Calculated properties

At the SCAN+rVV10 level, SnPtS2Se2 in P-6m2 shows an average volume per atom of 21.9 Å³ per atom.

According to r2SCAN, PbSi3CGe3 in Amm2 has an average volume per atom of 19.3 Å³ per atom.

According to PBEsol, the Cr-Mn-Al compound Cr2Mn3Al in P4/mmm (ε_biax = -1.5% in the (001) plane) has an average volume per atom of 10.9 Å³ per atom.

According to SCAN+rVV10, B3As2Sb in P3m1 has an average volume per atom of 15.1 Å³ per atom.